DFT results

PW91 gives a sheet of PI3 a lowest optical phonon at the zone centre (negative if imaginary) of -41.40 cm⁻¹. PET-OMAD-S (machine-learned potential) predicts that tetragonal Al₂PSb in P-4m2 (+1.2% shear strain between [110] and [001]) has a lowest optical phonon at the zone centre (negative if imaginary) of 92.93 cm⁻¹. PBEsol predicts that monoclinic B₄N₃P in Cm has a lowest optical phonon at the zone centre (negative if imaginary) of 289.5 cm⁻¹, a mean electronic relative permittivity of 6.787 and a long-wavelength refractive index (mean over directions) of 2.605. GFN1-xTB (tight binding) predicts that tetragonal InGa₂As₃ in I-4m2 has a lowest optical phonon at the zone centre (negative if imaginary) of 34.93 cm⁻¹. PBE gives cubic WO₃ in Pm-3m (-3% uniaxial strain along [110], other dimensions held) a lowest optical phonon at the zone centre (negative if imaginary) of -328.3 cm⁻¹. PBE+D3(BJ) predicts that Li3In in Fm-3m (on the lattice of Li3Hg) has a lowest optical phonon at the zone centre (negative if imaginary) of 237.7 cm⁻¹. PBEsol gives rhombohedral InGaAsSb in R3m a lowest optical phonon at the zone centre (negative if imaginary) of 42.32 cm⁻¹. MACE-MPA-0 (machine-learned potential) gives CdZnSSe in P3m1 a lowest optical phonon at the zone centre (negative if imaginary) of 44.75 cm⁻¹. r²SCAN predicts that tetragonal NbAs in I4₁md (+3% uniaxial strain along [100]) has a lowest optical phonon at the zone centre (negative if imaginary) of 144.1 cm⁻¹. PBEsol gives an ultrathin sheet of In₂SeS (+1.2% biaxial strain in its plane) a lowest optical phonon at the zone centre (negative if imaginary) of 39.57 cm⁻¹. PBEsol predicts that Mg3SeTe2 in I-4m2 has a lowest optical phonon at the zone centre (negative if imaginary) of 45.79 cm⁻¹, a mean electronic relative permittivity of 5.397, a long-wavelength refractive index (mean over directions) of 2.323 and a birefringence (extraordinary less ordinary index) of 0.004. SevenNet-0 (machine-learned potential) predicts that orthorhombic Tl₂Ga₂P₂SbAs in Pmm2 (remark: doubtful: it relaxed to a cell whose proportions differ from the given one's by over 8%) has a lowest optical phonon at the zone centre (negative if imaginary) of 27.41 cm⁻¹.